Relaxed structures from a DFT study of an O vacancy near the interface of SiO2 on Si0.5Ge0.5(001) strained to Si

They can include metastable forms and reference structures, such as a clean host or a free molecule. Learned potentials proposed many of the starting structures, and made any amorphous part.

A periodic cell (Ge44H6O68Si89), relaxed in HSE06:
207
Lattice="10.8886 0 0 0 10.8886 0 0.5626 0.159 30.5215" pbc="T T T"
O 2.86 8.162 0.131
O 8.357 2.681 0.273
Si 4.394 4.172 0.65
Si 1.683 7.096 0.585
Si 3.933 9.322 0.615
Si 1.318 1.233 0.7
Si 7.268 1.55 0.773
Si 7.512 7.358 0.782
Si 9.144 9.121 0.75
Si 9.42 3.799 0.853
Si 2.793 5.413 1.877
Ge 5.618 8.234 1.942
Si 8.302 5.502 2.027
Ge 0.137 8.239 1.972
Si 2.802 10.867 2.003
Ge 5.708 2.805 2.062
Si 8.272 10.828 2.12
Ge 0.104 2.638 2.16
Ge 4.205 6.772 3.313
Ge 4.209 1.382 3.362
Si 1.534 4.082 3.392
Ge 9.717 6.795 3.44
Si 1.494 9.549 3.441
Si 7.013 4.16 3.491
Si 6.879 9.553 3.486
Ge 9.622 1.271 3.555
Si 2.885 2.764 4.79
Ge 5.549 5.436 4.842
Si 2.879 8.175 4.753
Si 8.306 8.194 4.798
Si 8.323 2.764 4.86
Ge 0.176 5.391 4.855
Ge 0.144 10.811 4.93
Ge 5.53 10.896 4.873
Ge 1.552 1.378 6.229
Si 4.192 4.077 6.242
Ge 1.577 6.807 6.22
Ge 6.979 6.82 6.228
Si 4.16 9.506 6.227
Ge 6.969 1.387 6.25
Si 9.668 4.062 6.263
Si 9.613 9.482 6.275
Si 8.306 5.4 7.622
Ge 0.153 8.162 7.641
Ge 5.583 8.207 7.64
Si 2.844 10.846 7.631
Si 8.294 10.857 7.649
Ge 0.164 2.737 7.671
Ge 5.59 2.766 7.658
Si 2.874 5.412 7.651
Ge 4.191 1.346 9.019
Ge 9.658 6.756 9.034
Si 1.519 9.516 9.048
Ge 9.642 1.337 9.071
Si 1.557 4.07 9.062
Si 6.994 4.084 9.062
Ge 4.214 6.797 9.066
Si 6.96 9.538 9.06
Si 2.899 2.732 10.449
Si 8.31 8.157 10.399
Si 8.313 2.743 10.475
Ge 5.614 5.403 10.477
Ge 11.043 5.374 10.459
Si 2.864 8.199 10.453
Ge 11.034 10.828 10.479
Ge 5.563 10.879 10.454
Si 9.609 9.463 11.822
Ge 1.58 1.335 11.854
Ge 6.927 1.388 11.883
Si 4.234 4.052 11.872
Si 9.675 4.051 11.883
Ge 1.556 6.768 11.851
Ge 7.019 6.8 11.872
Si 4.18 9.555 11.861
Ge 10.98 8.107 13.219
Ge 5.594 8.224 13.205
Si 8.231 10.781 13.176
Ge 11.088 2.708 13.256
Si 2.928 5.397 13.255
Si 8.354 5.397 13.285
Si 2.881 10.867 13.331
Ge 5.568 2.77 13.384
Ge 9.632 1.22 14.492
Si 1.617 4.049 14.643
Ge 4.283 6.825 14.638
Si 1.488 9.423 14.575
Si 7.035 4.126 14.738
Si 6.926 9.515 14.675
Ge 4.188 1.36 14.843
Ge 9.662 6.755 14.754
Si 8.395 2.629 15.94
Si 10.955 10.7 15.868
Si 2.825 8.14 15.994
Ge 11.148 5.351 16.073
Ge 5.837 5.682 16.128
Si 8.283 8.209 16.07
Si 3.04 2.976 16.221
Ge 5.628 10.841 16.203
O 1.084 0.866 16.595
Si 10.082 3.587 17.231
Si 7.345 1.141 17.401
Si 4.256 4.571 17.376
Si 1.841 6.535 17.394
Si 4.01 9.541 17.418
Si 9.454 9.72 17.36
Si 0.817 1.992 17.726
O 2.304 2.648 17.701
Ge 6.982 7.147 17.768
O 3.088 5.605 17.912
O 8.44 10.906 17.898
H 3.092 10.497 18.095
H 9.62 4.015 18.563
O 6.858 2.013 18.687
O 5.043 3.954 18.661
O 1.093 7.134 18.707
O 10.008 8.911 18.675
Si 5.4 8.497 18.946
O 0.381 1.212 19.071
Si 6.347 3.365 19.405
O 7.548 4.46 19.505
Si 10.653 7.643 19.458
O 9.591 6.412 19.574
Si 8.002 6.022 19.689
O 5.98 9.81 19.766
O 4.937 7.445 20.123
Si 10.988 1.264 20.654
O 5.871 2.963 20.878
O 11.139 8.166 20.909
O 9.402 1.214 21.015
O 0.709 2.651 21.178
O 7.633 6.396 21.241
Si 5.736 10.346 21.278
O 0.765 10.811 21.292
O 4.66 0.658 21.38
O 3.291 2.876 21.487
Si 4.732 2.234 21.752
Si 4.886 7.532 21.762
O 7.114 10.958 21.818
O 1.759 4.976 21.899
Si 10.99 9.45 21.877
Si 8.668 0.26 22.105
Si 1.855 3.35 22.061
O 3.329 7.212 22.114
O 9.401 9.709 22.071
O 5.221 9.085 22.16
Si 6.761 6.266 22.623
Si 2.482 6.061 22.855
O 6.673 4.696 23.075
O 5.188 2.478 23.285
O 0.79 9.141 23.297
O 8.834 0.894 23.571
O 1.578 2.852 23.568
O 3.597 5.215 23.671
O 1.436 6.69 23.904
O 7.492 7.023 23.882
Si 6.151 3.518 24.067
H 2 3.275 24.319
Si 0.621 7.988 24.413
O 9.961 7.595 24.551
O 7.313 2.647 24.771
Si 8.116 1.256 24.96
Si 8.508 7.248 25.131
Si 3.963 5.081 25.229
O 5.324 4.226 25.266
O 7.146 10.909 25.418
O 4.142 6.553 25.848
O 1.177 8.504 25.827
O 2.719 4.252 25.852
O 9.305 1.492 26.025
O 8.643 5.886 26.019
O 8.012 8.486 26.071
O 5.471 8.849 26.218
H 2.674 10.523 26.164
Si 6.896 9.625 26.389
O 0.758 2.706 26.689
Si 4.563 7.693 26.919
Si 2.05 9.394 26.863
Si 10.143 2.274 27.15
Si 2.027 3.585 27.15
O 9.353 3.664 27.465
Si 8.952 5.243 27.475
O 3.221 8.418 27.464
O 3.137 2.656 27.86
O 6.924 10.225 27.902
O 5.286 4.216 27.957
O 1.072 9.977 28.017
O 1.613 4.784 28.131
O 5.399 6.899 28.069
O 10.189 6.071 28.154
O 5.398 1.502 28.277
O 7.602 5.407 28.345
O 10.33 1.207 28.366
Si 4.584 2.871 28.544
Si 6.022 5.507 28.629
Si 6.169 0.263 28.995
Si 0.557 5.571 29.058
Si 11.015 10.784 29.052
O 9.922 9.766 29.694
O 1.39 6.75 29.788
O 5.112 10.229 29.811
H 7.79 7.268 29.875
O 7.25 0.927 29.986
O 4.432 3.173 30.126
O 10.849 4.534 30.127
O 5.766 5.422 30.232
O 0.974 0.352 30.344
H 2.495 2.29 30.251

A periodic cell (Ge88H12O137Si178), relaxed in HSE06:
415
Lattice="10.8886 10.8886 0 -10.8886 10.8886 0 0.5626 0.159 30.5215" pbc="T T T"
O -8.036 8.163 0.129
O 2.858 8.164 0.147
O -2.525 2.676 0.275
O -2.53 13.563 0.268
Si 1.692 7.086 0.6
Si -6.955 9.315 0.616
Si 3.931 9.322 0.632
Si 4.388 15.059 0.625
Si 1.681 17.976 0.579
Si -1.746 9.113 0.743
Si -9.567 12.099 0.7
Si 1.316 12.118 0.704
Si -6.485 15.044 0.652
Si -3.38 7.344 0.777
Si -3.611 12.424 0.768
Si 7.275 12.432 0.775
Si -1.464 14.683 0.84
Si -3.386 18.234 0.784
Si -1.751 20 0.753
Si -1.452 3.783 0.861
Si 2.81 5.408 1.884
Ge -5.271 8.223 1.938
Ge 5.616 8.226 1.948
Si 2.799 16.301 1.872
Si -2.58 5.494 2.024
Ge 0.13 8.23 1.97
Si -8.078 10.862 2.009
Si 2.801 10.87 2.012
Ge 5.7 13.688 2.042
Si -2.586 16.382 2.024
Ge 0.128 19.116 1.968
Si -2.603 10.821 2.121
Si 8.281 10.825 2.126
Ge -5.181 13.667 2.058
Ge 0.115 2.62 2.164
Ge 0.109 13.533 2.155
Ge -6.684 6.771 3.313
Ge 4.206 6.772 3.323
Si 1.54 4.073 3.386
Ge -1.174 6.792 3.442
Si -9.398 9.54 3.43
Si 1.487 9.544 3.434
Ge -6.679 12.266 3.371
Ge 4.207 12.279 3.361
Si 1.537 14.972 3.385
Ge -1.176 17.679 3.441
Si -3.883 4.151 3.474
Si -4.008 9.548 3.475
Si 6.879 9.55 3.482
Si -3.881 15.035 3.478
Ge -1.26 12.166 3.553
Ge 9.627 12.157 3.563
Ge 0.181 5.386 4.846
Si -8.016 8.172 4.755
Si -2.588 8.192 4.8
Si 2.871 8.175 4.758
Si -8.008 13.648 4.799
Si 2.878 13.654 4.795
Ge -5.333 16.321 4.837
Ge 0.179 16.278 4.849
Ge 5.554 16.323 4.833
Si -2.588 19.08 4.801
Si -2.575 2.762 4.857
Ge 0.146 10.811 4.924
Ge -5.352 10.889 4.869
Ge 5.532 10.899 4.864
Si -2.572 13.649 4.859
Ge 0.149 21.691 4.926
Ge -3.913 6.815 6.228
Ge 1.572 6.799 6.221
Si -6.73 9.509 6.218
Si 4.157 9.515 6.216
Ge -9.34 12.258 6.232
Ge 1.55 12.262 6.23
Si -6.697 14.972 6.236
Si 4.191 14.974 6.234
Ge -3.912 17.703 6.23
Ge 1.573 17.689 6.222
Si -1.224 4.066 6.25
Si -1.278 9.489 6.268
Ge -3.922 12.269 6.251
Ge 6.964 12.272 6.25
Si -1.222 14.954 6.253
Si -1.277 20.374 6.271
Si -2.579 5.401 7.623
Ge -5.314 8.206 7.635
Ge 0.144 8.162 7.633
Ge 5.573 8.21 7.631
Si -8.04 10.845 7.635
Si 2.848 10.848 7.635
Si -2.578 16.289 7.625
Ge 0.146 19.049 7.635
Ge 0.153 2.737 7.662
Si 2.876 5.415 7.655
Si -2.593 10.858 7.654
Si 8.295 10.86 7.651
Ge 0.155 13.625 7.665
Ge -5.306 13.655 7.65
Ge 5.582 13.658 7.65
Si 2.877 16.303 7.656
Ge -1.237 6.764 9.035
Si 1.514 9.514 9.037
Si 6.952 9.537 9.05
Ge -6.702 12.244 9.019
Ge 4.187 12.245 9.019
Ge -1.236 17.652 9.036
Si 1.514 20.401 9.039
Si 1.549 4.068 9.051
Ge 4.207 6.809 9.067
Si -3.935 9.536 9.053
Ge -1.252 12.235 9.073
Ge 9.634 12.237 9.072
Si -3.899 14.97 9.05
Si 1.551 14.957 9.053
Si 6.99 14.972 9.051
Ge 4.209 17.694 9.07
Si -2.59 8.16 10.403
Si 8.299 8.162 10.399
Ge -5.326 10.887 10.449
Ge 5.563 10.887 10.449
Si -8.002 13.625 10.45
Ge 0.155 5.379 10.453
Si 2.849 8.204 10.459
Ge 0.146 10.831 10.47
Si -2.587 13.638 10.478
Si 2.888 13.625 10.453
Si 8.3 13.639 10.479
Ge -5.272 16.3 10.464
Ge 0.157 16.267 10.453
Ge 5.617 16.296 10.471
Si 2.851 19.091 10.459
Ge 0.145 21.721 10.468
Si -1.282 9.473 11.814
Si 9.602 9.477 11.811
Si -1.224 4.065 11.876
Ge -3.877 6.8 11.876
Ge 1.547 6.768 11.858
Si -6.719 9.57 11.851
Si 4.169 9.57 11.851
Ge -9.319 12.226 11.851
Ge 1.572 12.225 11.854
Ge -3.968 12.28 11.886
Ge 6.919 12.281 11.887
Si -6.66 14.956 11.856
Si -1.222 14.952 11.875
Si 4.229 14.95 11.863
Ge -3.875 17.689 11.871
Ge 1.549 17.656 11.857
Ge 0.183 2.714 13.248
Ge 0.075 8.11 13.221
Ge -5.313 8.233 13.197
Ge 5.579 8.232 13.192
Si -2.655 10.789 13.176
Si 8.233 10.793 13.179
Ge 0.183 13.601 13.248
Ge 0.076 19.005 13.209
Si -2.539 5.403 13.291
Si 2.927 5.399 13.259
Si -8.014 10.879 13.328
Si 2.874 10.875 13.331
Si -2.536 16.294 13.286
Si 2.925 16.286 13.261
Ge -5.331 13.677 13.373
Ge 5.553 13.667 13.384
Ge -1.265 12.121 14.498
Ge 9.622 12.127 14.503
Si 1.605 4.048 14.636
Ge 4.274 6.84 14.632
Si 1.478 9.432 14.566
Si 1.6 14.937 14.639
Ge 4.264 17.732 14.635
Si 1.47 20.328 14.559
Si -3.97 9.522 14.66
Si 6.913 9.525 14.658
Si -3.862 15.024 14.732
Si 7.022 15.021 14.736
Ge -1.241 6.765 14.766
Ge -6.712 12.274 14.83
Ge 4.17 12.263 14.845
Ge -1.238 17.662 14.753
Si 0.061 10.709 15.865
Si -2.502 13.534 15.943
Si 0.063 21.606 15.868
Si 2.816 8.153 15.988
Si 8.377 13.53 15.953
Si 2.803 19.051 15.984
Ge 0.257 5.352 16.072
Ge -5.068 5.696 16.12
Ge 5.837 5.705 16.122
Si -2.632 8.218 16.081
Si 8.268 8.231 16.066
Ge 0.257 16.258 16.066
Si 3.028 2.989 16.22
Ge 5.618 10.845 16.192
Ge -5.255 10.87 16.174
Si 3.013 13.87 16.227
O -9.796 11.76 16.596
O 1.081 11.768 16.582
Si -0.807 3.588 17.233
Si -0.809 14.497 17.224
Si 4.255 4.589 17.365
Si 1.841 6.545 17.38
Si -6.891 9.591 17.367
Si 3.998 9.556 17.413
Si -1.446 9.731 17.358
Si 9.441 9.745 17.354
Si -3.551 12.046 17.401
Si 7.319 12.038 17.404
Si 4.23 15.479 17.362
Si 1.825 17.452 17.393
Si 0.818 1.997 17.728
O 2.304 2.659 17.706
Si 0.797 12.889 17.717
O 2.288 13.54 17.715
Ge -3.94 7.154 17.78
Ge 6.973 7.175 17.768
O 3.088 5.62 17.907
O -2.457 10.92 17.895
O 8.429 10.929 17.898
O 3.069 16.516 17.905
H 3.08 10.521 18.078
H -7.796 10.55 18.055
H -1.253 4.003 18.574
O -5.844 14.854 18.645
H -1.255 14.919 18.563
O 5.014 14.852 18.643
O 1.103 7.163 18.689
O -0.889 8.921 18.673
O -4.035 12.914 18.691
O 6.81 12.894 18.692
O 1.085 18.059 18.708
O -0.894 19.828 18.67
Si -5.541 8.529 18.9
Si 5.39 8.524 18.945
O 0.32 12.102 19.044
O 0.381 1.224 19.077
Si -0.246 7.634 19.428
Si -4.53 14.286 19.387
Si 6.311 14.261 19.391
O -3.357 4.449 19.462
O -1.291 6.386 19.477
O -3.325 15.376 19.459
Si -0.246 18.567 19.459
O -1.301 17.33 19.571
Si -2.873 5.999 19.663
O -4.933 9.814 19.742
Si -2.886 16.937 19.684
O 5.958 9.845 19.758
O -6.129 7.509 20.05
O 4.946 7.469 20.127
Si 0.033 12.106 20.627
Si 0.113 1.296 20.663
O 0.197 8.112 20.907
O -4.985 13.935 20.879
O 5.824 13.904 20.872
O 0.219 19.099 20.912
O -1.556 12.035 20.985
O 9.42 12.154 21.043
O 0.74 2.686 21.16
O -3.14 6.326 21.243
Si -5.239 10.379 21.233
O 0.706 10.756 21.228
O 0.66 13.468 21.191
O -3.254 17.277 21.244
Si 5.737 10.379 21.275
O -10.116 10.844 21.309
O -6.23 11.648 21.276
O 4.66 11.577 21.397
O 3.25 13.764 21.539
O -7.572 13.869 21.474
Si -6.321 7.654 21.655
Si -6.141 13.2 21.722
Si 4.902 7.556 21.765
O 7.122 10.996 21.789
Si 4.715 13.155 21.767
O 1.742 5.022 21.941
Si 0.059 9.41 21.856
O -3.842 10.861 21.859
O 1.625 15.819 21.876
Si 0.099 20.376 21.894
O 3.045 18.138 22.002
Si 1.868 3.394 22.06
O 3.346 7.237 22.121
O -5.959 9.183 22.06
O -1.527 9.662 22.084
O 9.406 9.768 22.113
Si -2.279 11.093 22.099
Si 8.665 11.203 22.122
Si 1.786 14.201 22.073
O 5.243 9.109 22.16
O -5.352 6.676 22.489
Si -4.127 17.158 22.629
Si -3.855 6.112 22.683
Si 2.324 16.939 22.809
Si 2.506 6.093 22.88
O -3.899 4.553 23.135
O -4.207 15.591 23.095
O 0.79 9.143 23.259
O -5.686 13.374 23.265
O 5.222 13.404 23.284
O 0.791 20.045 23.308
O -2.091 11.767 23.543
O 1.603 2.849 23.552
O 8.776 11.857 23.585
O 1.505 13.72 23.585
O 3.462 16.126 23.619
O 3.626 5.235 23.678
O -3.141 6.96 23.863
O 1.297 17.547 23.889
O -3.411 17.916 23.895
O 1.501 6.737 23.957
Si -4.73 14.402 24.073
Si 6.21 14.391 24.1
H 2.009 3.268 24.315
H 1.956 14.14 24.321
Si 0.72 8.061 24.448
Si 0.582 18.892 24.419
O -0.977 18.57 24.574
O -0.797 7.662 24.748
O -3.578 13.52 24.78
O 7.226 13.47 24.948
Si -2.77 12.128 24.951
Si 8.099 12.114 25.018
Si 3.926 16.015 25.148
Si 3.967 5.069 25.239
Si -2.269 7.239 25.195
O 5.338 15.248 25.16
Si -2.399 18.122 25.15
O -5.565 15.097 25.276
O 7.177 10.834 25.435
O -3.724 10.887 25.424
O 2.714 4.231 25.835
O 1.37 8.675 25.772
O 2.751 15.127 25.831
O 4.074 17.481 25.79
O 1.187 19.372 25.826
O 4.135 6.524 25.897
O -1.559 12.365 25.993
O -2.219 16.736 25.993
O -2.175 5.86 26.053
O -2.88 8.453 26.094
O 9.313 12.342 26.058
O 7.976 8.411 26.15
O -5.417 8.844 26.195
O 5.452 8.829 26.241
H -8.233 10.522 26.16
Si -3.988 9.604 26.391
Si 6.887 9.579 26.427
H 2.866 10.617 26.396
O 0.764 2.682 26.692
O 0.778 13.584 26.665
Si -6.337 7.689 26.88
Si 2.16 9.454 26.943
Si 2.049 20.273 26.861
Si 4.572 7.664 26.961
Si 2.033 3.568 27.142
Si -0.724 13.144 27.124
Si 2.05 14.464 27.124
Si -0.733 2.248 27.172
O -1.517 14.528 27.449
O -1.517 3.637 27.5
Si -1.912 5.216 27.513
O -7.656 8.427 27.465
O 3.25 8.39 27.547
Si -1.912 16.107 27.457
O -7.738 13.536 27.848
O 3.149 13.522 27.835
O -3.969 10.204 27.904
O 6.92 10.197 27.93
O 5.31 15.068 27.92
O -5.494 6.862 28.003
O -5.577 15.085 27.963
O 1.072 20.844 28.023
O 1.621 4.771 28.121
O 5.433 6.876 28.094
O 1.103 9.967 28.058
O 1.634 15.653 28.119
O -0.675 16.94 28.128
O -0.692 6.051 28.208
O -3.282 5.388 28.346
O -0.542 12.079 28.342
O -5.486 12.379 28.286
O 5.403 12.37 28.278
O -3.257 16.274 28.335
O 10.352 12.083 28.394
Si -6.298 13.749 28.545
Si 4.59 13.741 28.524
Si -4.833 16.368 28.638
Si 6.02 16.373 28.593
Si -4.715 11.136 28.997
Si 6.17 11.139 29.01
Si 0.576 16.442 29.041
Si 0.584 5.546 29.078
Si 0.129 10.779 29.061
Si 11.023 10.759 29.067
O 9.919 9.745 29.695
O -0.971 9.757 29.686
O 1.42 6.725 29.798
O -5.775 10.22 29.815
O 5.106 10.23 29.829
O 1.404 17.621 29.775
H -3.108 7.252 29.872
H -3.107 18.147 29.876
O -3.628 11.799 29.983
O 7.257 11.809 29.989
O 0.006 4.497 30.145
O -6.474 14.061 30.124
O 4.42 14.063 30.102
O -0.036 15.412 30.11
H 2.481 2.259 30.23
H 2.496 13.152 30.234
O -5.081 16.275 30.241
O 5.743 16.309 30.194
O -9.909 11.196 30.367
O 0.939 11.246 30.373
